Computed values

monoclinic hafnium zirconium nitride (HfZrN) in P2/m by r2SCAN meta-GGA -> mean distance from Zr to its 3 nearest neighbours 2.291 Å